First-principles data

## YGdO3 (P3m1), +1% uniaxial strain along [1-100]
PET-OMat-S+D3(BJ) (machine-learned potential) results
energy difference ΔE with respect to the unstrained lattice: 0.294 meV atom⁻¹
σ_uniaxial (tensile > 0): 0.656 GPa

## ReVS4, sheet, +4.5% uniaxial strain along the shortest lattice vector, other dimensions fixed
optB88-vdW results
energy difference ΔE with respect to the unstrained lattice: 22.04 meV atom⁻¹
σ2D (uniaxial, tensile positive): 5.222 N/m

## trigonal barium antimonate (P-31m), (0001) biaxial strain, ε = +2.4%
r²SCAN results
energy difference ΔE with respect to the unstrained lattice: 14.88 meV atom⁻¹
average in-plane stress (σxx + σyy)/2 (tensile > 0): 6.160 GPa

## orthorhombic Al2Ga2SbAs3 (Amm2), uniaxial strain ε = -0.75% along [010]
PBEsol results
energy difference ΔE with respect to the unstrained lattice: 0.433 meV atom⁻¹
σ_uniaxial (tensile > 0): -0.766 GPa

## orthorhombic Zn2CdO3 (Imm2), +1.5% (100) biaxial strain, out-of-plane dimension fixed
PBE+D4 results
energy difference ΔE with respect to the unstrained lattice: 5.083 meV atom⁻¹
average in-plane stress (σxx + σyy)/2 (tensile > 0): 3.893 GPa

## tetragonal Zn4CdTe5 (I-4m2), (001) biaxial strain, ε = +1%
bond-order (force field) results
energy difference ΔE with respect to the unstrained lattice: 0.897 meV atom⁻¹
average in-plane stress (σxx + σyy)/2 (tensile > 0): 0.493 GPa

## monoclinic Ge2SiN4 (Pm), uniaxial strain ε = -1% along [010]
LDA results
energy difference ΔE with respect to the unstrained lattice: 1.591 meV atom⁻¹
σ_uniaxial (tensile > 0): -4.312 GPa

## L12 ZnPt3 (Pm-3m), uniaxial strain ε = +2% along [001]
MACE-MPA-0 (machine-learned potential) results
energy difference ΔE with respect to the unstrained lattice: 2.153 meV atom⁻¹
σ_uniaxial (tensile > 0): 2.341 GPa

## tetragonal Zn5S2Se3 (I-4m2), (100) biaxial strain, ε = +1.5%
Stillinger-Weber (force field) results
energy difference ΔE with respect to the unstrained lattice: 3.737 meV atom⁻¹
average in-plane stress (σxx + σyy)/2 (tensile > 0): 1.825 GPa

## monoclinic Ti2Si2N4SO (Cm), (001) biaxial strain, ε = -1%
MACE-MPA-0+D3(BJ) (machine-learned potential) results
energy difference ΔE with respect to the unstrained lattice: 2.367 meV atom⁻¹
average in-plane stress (σxx + σyy)/2 (tensile > 0): -2.965 GPa

## trigonal TaSiC2 (P3m1), (0001) biaxial strain, ε = +2.25%
MACE-MPA-0 (machine-learned potential) results
energy difference ΔE with respect to the unstrained lattice: 12.32 meV atom⁻¹
average in-plane stress (σxx + σyy)/2 (tensile > 0): 6.867 GPa

## trigonal Sn2SiGe3 (P3m1), (0001) biaxial strain, ε = -0.75%
PBEsol results
energy difference ΔE with respect to the unstrained lattice: 1.619 meV atom⁻¹
average in-plane stress (σxx + σyy)/2 (tensile > 0): -1.169 GPa

## trigonal AlIn2SbAs2 (P3m1), +1.6% (0001) biaxial strain, out-of-plane dimension fixed
PBEsol results
energy difference ΔE with respect to the unstrained lattice: 5.494 meV atom⁻¹
average in-plane stress (σxx + σyy)/2 (tensile > 0): 1.891 GPa

## cotunnite HfO2 (Pnma), +2% biaxial strain in the (010) plane
LDA results
energy difference ΔE with respect to the unstrained lattice: 12.33 meV atom⁻¹
average in-plane stress (σxx + σyy)/2 (tensile > 0): 10.22 GPa

## wurtzite silicon carbide, (0001) biaxial strain, ε = +3%
EDIP (force field) results
energy difference ΔE with respect to the unstrained lattice: 28.37 meV atom⁻¹
average in-plane stress (σxx + σyy)/2 (tensile > 0): 14.07 GPa

## Sr2RuNbO6 (P4/mmm), +1% uniaxial strain along [001]
SevenNet-0 (machine-learned potential) results
energy difference ΔE with respect to the unstrained lattice: 0.772 meV atom⁻¹
σ_uniaxial (tensile > 0): 1.879 GPa